Computed values

monoclinic zirconium(IV) oxide (P21/c, No. 14), (Ge_Zr–Ge_Zr) defect complex, charge -1, spin 1/2, about C1 symmetry, nucleus: O with 3 Zr at 2.13 to 2.18 Å, 2.54 Å from the atom with the most spin
functional: HSE
remark: this charge is never the stable one
site-projected net spin of p character (PAW sphere): 0.065 electrons

HfZrO4 (Pc), Al on Zr's site next to Si on Hf's site, polar orthorhombic phase, Hf and Zr in alternate (001) planes, charge 0, spin 1/2, about C1 symmetry, nucleus: O with 1 Si at 1.86 Å, 1 Hf at 2.10 Å and 1 Zr at 2.25 Å, 2.23 Å from the atom with the most spin
functional: HSE
remark: a lower, rearranged state exists
site-projected net spin of p character (PAW sphere): 0.204 electrons

α-Al2O3 (R-3c), N on O's site next to interstitial Cu, charge +1, spin 1/2, about C1 symmetry, nucleus: O with 4 Al at 1.89 to 2.12 Å and 1 Cu at 2.04 Å, 2.04 Å from the atom with the most spin
functional: HSE
site-projected net spin of p character (PAW sphere): 0.029 electrons

wurtzite AlN (P63mc), Y on Al's site next to interstitial N, charge +2, spin 1/2, about C1 symmetry, nucleus: N with 4 Al at 1.82 to 1.91 Å, 3.33 Å from the atom with the most spin
functional: HSE
site-projected net spin of p character (PAW sphere): 0.020 electrons

monoclinic HfO2 (P21/c), C on O's site next to interstitial Li, charge 0, spin 1/2, on the O site with 4 Hf at a mean 2.20 Å, about C1 symmetry, nucleus: O with 4 Hf at 2.12 to 2.28 Å, 2.72 Å from the atom with the most spin
functional: HSE
site-projected net spin of p character (PAW sphere): 0.018 electrons